First-principles data

Calculations on the (110) surface of Fe5CoNi4 (P4/mmm) (3.5 Å film) with HSE12s (remark: doubtful: the run may have ended in a false, metastable or unconverged electronic or spin state) yield a work function of 4.0 eV. With MS1, we obtain for the (100) surface of MoCoNi2Si5 (Imm2) (7.6 Å film) a work function of 4.5 eV. With DFT (r2SCAN), we obtain for a (010) slab of Au<sub>4</sub>Ba<sub>3</sub> (~12 Å thick, outermost Au replaced by Ag) a work function of 2.6 eV. Calculations on an Al<sub>5</sub>Co<sub>4</sub>Ni(1 1 0) slab (P4/mmm) (8.0 Å thick) with hybrid DFT (HSE06) yield a work function of 4.7 eV. Calculations on a two-dimensional structure of S<sub>6</sub>Se<sub>2</sub>Sn<sub>3</sub>Ta (Pm) (1 monolayer) with r2SCAN+D3(BJ) (remark: doubtful) yield a work function of 5.4 eV. With hybrid DFT (HSE06), we obtain for an AgBPt<sub>2</sub>(11-20) slab (R3m) (4.5 Å thick) a work function of 4.8 eV. Calculations on the (11-20) surface of Ni2CuAl4 (R3m) (5.5 Å film) with DFT (PBEsol) yield a work function of 4.4 eV. With DFT (r2SCAN), we obtain for a Pd<sub>4</sub>Te(1 0 0) slab (Fdd2) (9.6 Å thick) a work function of 4.8 eV. With SCAN+rVV10, we obtain for a CaGeNi(1 0 0) slab (P4/nmm) (10.3 Å thick) a work function of 3.4 eV. With r2SCAN+D3(BJ), we obtain for a free-standing 2D crystal of Pd2Te2SeS (No. 156) (2-layer) (remark: doubtful) a work function of 6.1 eV. With DFT (r2SCAN), we obtain for an AgCu<sub>8</sub>Pt<sub>3</sub>(0 0 1) slab (C2/m) (12.8 Å thick) (remark: doubtful: the cells may differ in a second way, such as a distortion that only some of them made, so their differences needn't come from the stated change) a work function of 4.8 eV. With rMS-RPBEl, we obtain for a Mg<sub>5</sub>Zr<sub>4</sub>(1 0 1) slab (I4/mmm) (7.6 Å thick) a work function of 3.5 eV.